{"compound": "tetragonal HgLi₂SiSe₄(100)", "space_group": "I4̄2m, no. 121", "system": "5.7 Å film", "method": "DFT-r2SCAN", "E_vac − E_CBM [eV]": 3.98}
{"compound": "monoclinic Ga₂IrSr₂", "space_group": "C2/m, no. 12", "system": "neutral V_Sr center (next to 5 Ga and 3 Ir), 30-atom cell", "method": "DFT-r2SCAN", "density of electronic states g(E) within roughly 0.4 eV on either side of the Fermi level [states/eV per atom]": 0.633}
{"compound": "orthorhombic Zn₂CuAu", "space_group": "Pmmn, no. 59", "system": "Mn_Cu center, 1 in 8", "method": "r²SCAN+rVV10", "remark": "doubtful: it includes the strain energy of another functional's geometry", "substitution energy [eV]": -0.09}
{"compound": "trigonal NiPdK₂H₆(112̄0)", "space_group": "P3̄m1, no. 164", "system": "8.4 Å film", "method": "DFT-r2SCAN", "density of electronic states g(E) within roughly 0.2 eV on either side of the Fermi level [states/eV per atom]": 0.050}
{"compound": "monoclinic Ga₄In₂Te₅Se", "space_group": "Cm, no. 8", "system": "two-dimensional (2D) nanosheet, 1 layer", "method": "r²SCAN+D3(BJ)", "cleaving energy [J m⁻²]": 0.25}
{"compound": "alpha-tin(311)", "system": "5.9 Å film, hydrogen-capped", "experiment": "bulk Sn (α, Fd-3m): band gap 0.0 eV (300 K)", "method": "SCAN+rVV10", "theoretical minimum direct band gap [eV]": 1.347}
{"compound": "YPd3Au4", "space_group": "Immm", "system": "(100) surface, 4.0 Å film", "method": "DFT-r2SCAN", "mean distance to the closest neighbouring atom [angstrom]": 2.744, "vertical distance between the film's topmost and bottommost nuclei [angstrom]": 2.289, "closest atom–atom distance [angstrom]": 2.711}
{"compound": "rhombohedral NbBa₃NaO₆", "space_group": "R3̄c, no. 167", "system": "neutral V_Nb center, 44-atom cell, from the pure elements", "method": "r²SCAN+D3(BJ)-ATM", "formation energy [eV]": 16.28}
{"compound": "tetragonal Ga₃RhSr(100)", "space_group": "I4mm, no. 107", "system": "13.0 Å film", "method": "mBEEF", "workfunction [eV]": 3.64}
{"compound": "Heusler AlNi₂Ti(110)", "system": "6.2 Å film", "method": "SevenNet-l3i5 (machine-learned potential)", "surface energy γ [J m⁻²]": 1.57}
{"compound": "monoclinic VMoTe₄", "space_group": "Cm, no. 8", "system": "two-dimensional (2D) nanosheet, 3 layers", "method": "DFT-r2SCAN", "density of electronic states g(E) within roughly 0.2 eV on either side of the Fermi level [states/eV per atom]": 0.456}
{"compound": "trigonal LiCsTeBr₆", "space_group": "P312, no. 149", "method": "BLYP+D3(BJ)", "CBM effective mass [m_0]": 1.83}
{"compound": "orthorhombic Al₆Ni₂CoRu₃", "space_group": "Amm2, no. 38", "system": "neutral V_Al center (next to 6 Al, 2 Co, 4 Ni and 2 Ru), 24-atom cell", "method": "DFT-HSE06", "density of electronic states g(E) within roughly 0.4 eV on either side of the Fermi level [states/eV per atom]": 0.375}
{"compound": "orthorhombic Pb₅Mg₃S₈", "space_group": "Amm2, no. 38", "system": "Bi_Mg center (site 1 of 2), 1 in 6", "method": "DFT (LDA)", "theoretical maximum gap around the Fermi energy [eV]": 0.791, "theoretical electronic gap between occupied and empty levels [eV]": 0.000}
{"compound": "orthorhombic Al₂Ni", "space_group": "Immm, no. 71", "method": "DFT-r2SCAN", "density of electronic states g(E) within roughly 0.2 eV on either side of the Fermi level [states/eV per atom]": 0.263, "average Fermi velocity [10⁵ m/s]": 7.605}
{"compound": "Mo3Te4", "space_group": "R-3", "method": "DFT-HSE06", "remark": "doubtful", "theoretical electronic gap between occupied and empty levels [eV]": 0.134}
{"compound": "beta-CrRbCl₃(100)", "system": "18.0 Å film", "method": "SOGGA", "remark": "not the ground state", "magnetic moment per atom [Bohr magnetons per atom]": 0.80}
{"compound": "trigonal ordered In₀.₆₂₅Ga₀.₃₇₅As", "space_group": "P3m1, no. 156", "method": "HISS", "theoretical maximum gap around the Fermi energy [eV]": 0.744, "theoretical electronic gap between occupied and empty levels [eV]": 0.744}
{"compound": "trigonal WTiCN", "space_group": "P3, no. 143", "system": "neutral V_Ti center (site 3 of 3), 36-atom cell, from the pure elements", "method": "DFT-PBEsol", "formation energy [eV]": 7.20}
{"compound": "hexagonal GaZr₄PN₂", "space_group": "P6̄m2, no. 187", "method": "PET-OMat-S (machine-learned potential)", "bulk modulus B0 [GPa]": 144}
{"compound": "trigonal tantalum disilicide", "space_group": "P3₂12, no. 153", "system": "Pt_Si center, 1 in 18", "method": "r²SCAN+D3(BJ)", "substitution energy [eV]": 0.72}
{"compound": "hexagonal PdScP(101̄0)", "space_group": "P6̄2m, no. 189", "system": "17.0 Å film", "method": "HISS", "remark": "doubtful: it includes the strain energy of another functional's geometry", "surface energy γ [J m⁻²]": 1.81}
{"compound": "CaPdAs2", "space_group": "P21/m", "system": "Ga substituting for As (4-fold site), 1 in 16", "method": "DFT-PBEsol", "density of electronic states g(E) within roughly 0.4 eV on either side of the Fermi level [states/eV per atom]": 0.348}
{"compound": "hexagonal In₃Pd₂PtY₃(101̄0)", "space_group": "P6̄2m, no. 189", "system": "19.7 Å film", "method": "r²SCAN+SOC", "remark": "doubtful", "density of electronic states g(E) within roughly 0.2 eV on either side of the Fermi level [states/eV per atom]": 0.686}
{"compound": "monoclinic Co₃Hf₂Si₄", "space_group": "P2₁/c, no. 14", "system": "neutral V_Hf center, 36-atom cell, from the pure elements", "method": "DFT-r2SCAN", "formation energy [eV]": 3.80}
{"compound": "Ru2CoNiGe4", "space_group": "Cm", "system": "(010) surface, 5.6 Å film", "method": "DFT-r2SCAN", "surface energy γ [J m⁻²]": 1.65}
{"compound": "rhombohedral SnCaN₂", "space_group": "R3̄m, no. 166", "system": "neutral V_Sn center, 28-atom cell", "method": "DFT-r2SCAN", "net magnetic moment of the simulation cell (spin only) [Bohr magnetons]": 4, "largest single-site spin moment (m_max) [Bohr magnetons]": 0.432}
{"compound": "hexagonal InSc₄N₃", "space_group": "P6₃/mmc, no. 194", "system": "Zr_Sc center (3-fold site), 1 in 24", "method": "DFT-PBEsol", "substitution energy [eV]": 0.32}
{"compound": "monoclinic Sc₄Y₂P₂As₃Sb", "space_group": "Cm, no. 8", "method": "DFT-r2SCAN", "mean interatomic distance between scandium and its 6 nearest neighbouring atoms [angstrom]": 2.780, "mean interatomic distance between yttrium and its 6 nearest neighbouring atoms [angstrom]": 2.878}
{"compound": "ZrTa2NbN4", "space_group": "P-6m2", "method": "vdW-DF3-opt1", "density of electronic states g(E) within roughly 0.2 eV on either side of the Fermi level [states/eV per atom]": 0.212}
{"compound": "BiSnAu₂", "system": "(001)-oriented film, about 8 Å thick ({10-10} on the underlying hexagonal axes)", "method": "DFT-HSE06", "density of electronic states g(E) within roughly 0.2 eV on either side of the Fermi level [states/eV per atom]": 0.306}
{"compound": "orthorhombic Ti₂HfN", "space_group": "Cmmm, no. 65", "method": "HSEsol", "density of electronic states g(E) within roughly 0.4 eV on either side of the Fermi level [states/eV per atom]": 0.324}